DFT results

1. CoO (cobalt oxide) [R3m, No. 160], (0001) biaxial strain, ε = -2%: PBEsol (remark: doubtful) energy relative to the unstrained cell 5.998 meV/atom
2. LuInGa2O6 (lutetium indium gallium oxide) [R3, No. 146], (0001) biaxial strain, ε = -0.8%: PBEsol energy relative to the unstrained cell 1.833 meV/atom, mean in-plane stress, positive in tension -3.014 GPa
3. Pb2ZrTiO6 (lead zirconium titanium oxide) [P4mm, No. 99], +1.6% uniaxial deformation along [100]: PET-OMat-S (machine-learned potential) energy relative to the unstrained cell 1.686 meV/atom, uniaxial stress, positive in tension 2.432 GPa
4. ordered Hf0.4Zr0.6O2 [R-3m, No. 166], biaxially strained by +3% in the (11-20) plane, cell otherwise fixed: SevenNet-l3i5+D3(BJ) (machine-learned potential) energy relative to the unstrained cell 32.43 meV/atom, mean in-plane stress, positive in tension 14.88 GPa
5. ordered Sn0.75Si0.25Se2 [P-3m1, No. 164], (0001) biaxial strain, ε = -2.25%: PET-MAD-S 1.6+D3(BJ) (machine-learned potential) energy relative to the unstrained cell 11.48 meV/atom, mean in-plane stress, positive in tension -3.400 GPa
6. IrNi5Cu2Al8 intermetallic [Cmmm, No. 65], (001) biaxial strain, ε = -1%: SevenNet-l3i5 (machine-learned potential) energy relative to the unstrained cell 1.805 meV/atom, mean in-plane stress, positive in tension -2.384 GPa
7. 10H-ZnS [P63mc], +1.5% uniaxial strain along [0001]: Stillinger-Weber (force field) energy relative to the unstrained cell 0.882 meV/atom, uniaxial stress, positive in tension 0.938 GPa
8. CuAu-ordered GaAs0.5P0.5 [P-4m2, No. 115], (001) biaxial strain, ε = +3%: PBE energy relative to the unstrained cell 13.42 meV/atom, mean in-plane stress, positive in tension 3.213 GPa
9. ScGe2SbS5, sheet, +0.5% biaxial strain in its plane: MACE-MPA-0 (machine-learned potential) energy relative to the unstrained cell 0.313 meV/atom, mean in-plane stress, positive in tension 0.702 N/m
10. Sc2AlN3 (scandium aluminum nitride) [Immm, No. 71], [001]–[100] shear strain: +4.5%: PET-OMAD-S (machine-learned potential) energy relative to the unstrained cell 8.751 meV/atom, shear stress 6.074 GPa
11. Ti2NbTaSi4 (titanium niobium tantalum silicide) [Pmmm, No. 47], (010) biaxial strain, ε = +0.8%: PBE energy relative to the unstrained cell 2.006 meV/atom, mean in-plane stress, positive in tension 2.741 GPa
12. InB2N3 [Cm], +3% shear strain between [100] and [010]: PBE energy relative to the unstrained cell 4.302 meV/atom, shear stress 4.156 GPa
13. SbVBr8 [P2], -1.5% biaxial strain in the (010) plane: PBE+D3(BJ) energy relative to the unstrained cell 1.114 meV/atom, mean in-plane stress, positive in tension -0.383 GPa
14. Li3CuO3 (lithium copper oxide) [P42/mnm, No. 136], (001) biaxial strain, ε = +1.5%: PBE energy relative to the unstrained cell 1.564 meV/atom, mean in-plane stress, positive in tension 1.987 GPa
15. In2Ga3As5 [Imm2], -2.4% biaxial strain in the (001) plane, other dimensions held: PBE energy relative to the unstrained cell 12.75 meV/atom, mean in-plane stress, positive in tension -3.360 GPa
16. Ce3ZrO8 (cerium zirconium oxide) [C2/m, No. 12], biaxially strained by +1.5% in the (100) plane, cell otherwise fixed: PBEsol energy relative to the unstrained cell 7.534 meV/atom, mean in-plane stress, positive in tension 6.176 GPa
17. BiSb3Se3Te3, sheet, +2% uniaxial strain in its plane, at right angles to a shortest lattice vector: PBE+D3(BJ) energy relative to the unstrained cell 2.199 meV/atom, uniaxial stress, positive in tension 1.134 N/m
18. strontiofluorite (SrF2), (110) biaxial strain, ε = +1.2%: MACE-MPA-0 (machine-learned potential) energy relative to the unstrained cell 1.727 meV/atom, mean in-plane stress, positive in tension 1.337 GPa
19. CaF2 [Fm-3m], +3% uniaxial strain along [001], other dimensions held: r2SCAN+D3(BJ) energy relative to the unstrained cell 5.435 meV/atom, uniaxial stress, positive in tension 4.908 GPa
20. ordered Mg0.5Zn0.5O [P3m1, No. 156], (0001) biaxial strain, ε = +1.5%: rigid-ion Morse (force field) energy relative to the unstrained cell 2.171 meV/atom, mean in-plane stress, positive in tension 1.795 GPa
21. Li2TaNbO6 (lithium tantalum niobium oxide) [R3, No. 146], (0001) biaxial strain, ε = +2%: SevenNet-l3i5 (machine-learned potential) energy relative to the unstrained cell 5.416 meV/atom, mean in-plane stress, positive in tension 3.806 GPa
22. ZrTiGe4O12 [C2, No. 5], [001]–[010] shear strain: +3.6%: MACE-MPA-0 (machine-learned potential) energy relative to the unstrained cell 2.375 meV/atom, shear stress 1.496 GPa
23. IrCo3Si4 (iridium cobalt silicide) [R3, No. 146], [0001]–[1-100] shear strain: +3%: revPBE energy relative to the unstrained cell 3.202 meV/atom, shear stress 2.950 GPa
24. CoAg intermetallic [P3m1, No. 156], (0001) biaxial strain, ε = -1.5%: SevenNet-l3i5 (machine-learned potential) energy relative to the unstrained cell 5.694 meV/atom, mean in-plane stress, positive in tension -4.393 GPa
25. Pb2SiGeN4 [P3m1, No. 156], biaxially strained by +2% in the (0001) plane, cell otherwise fixed: r2SCAN+rVV10 energy relative to the unstrained cell 12.29 meV/atom, mean in-plane stress, positive in tension 5.920 GPa
26. Ti3Pt3Ge2Si [P3m1, No. 156], (0001) biaxial strain, ε = +0.5%: PBE energy relative to the unstrained cell 0.799 meV/atom, mean in-plane stress, positive in tension 1.444 GPa
27. NbAs (niobium arsenide) [I41md, No. 109], (001) biaxial strain, ε = +2.4%: PBE energy relative to the unstrained cell 16.84 meV/atom, mean in-plane stress, positive in tension 6.662 GPa
28. MnFePtPd intermetallic [Cmmm, No. 65], (001) biaxial strain, ε = -2%: SevenNet-0 (machine-learned potential) (remark: doubtful: it relaxed to a cell whose proportions differ from the given one's by over 8%) energy relative to the unstrained cell 14.76 meV/atom, mean in-plane stress, positive in tension -8.515 GPa
29. KAgO (potassium silver oxide) [I4/mmm, No. 139], [110]–[001] shear strain: +1.5%: PBEsol energy relative to the unstrained cell 0.134 meV/atom, shear stress 0.132 GPa
30. ordered CsBr0.5I0.5 [P4/mmm, No. 123], biaxially strained by -1.5% in the (001) plane, cell otherwise fixed: PBE energy relative to the unstrained cell 1.989 meV/atom, mean in-plane stress, positive in tension -0.454 GPa
31. CoNiTe2 (cobalt nickel telluride) [P-3m1, No. 164], +2% uniaxial deformation along [0001]: SevenNet-l3i5 (machine-learned potential) energy relative to the unstrained cell 3.072 meV/atom, uniaxial stress, positive in tension 2.669 GPa
32. orthorhombic tridymite (SiO2) [C2221, No. 20], +3% uniaxial deformation along [010]: non-SCC DFTB (tight binding) energy relative to the unstrained cell 3.290 meV/atom, uniaxial stress, positive in tension 2.750 GPa